* In₃TiO₆ [No. 146]: PBE magnetization M 0.0 Bohr magnetons per atom
* Al₂GaInSe₆ [No. 146]: HSE06@PBE (remark: doubtful: the step to a band edge, which was taken from another method's bands, may not hold here) theoretical smallest valence-to-conduction band gap at the same k-point 1.117 eV
* lead sulfide [No. 186]: PBEsol (remark: doubtful: it includes the strain energy of another functional's geometry) enthalpy of formation -0.5 eV per atom [expt.: PbS (Fm-3m): formation enthalpy -100.4 kJ/mol (298 K)]
* ScGaO3 [C2/m]: PBEsol (remark: doubtful) directionally averaged hole effective mass (harmonic mean) 1.991 m_0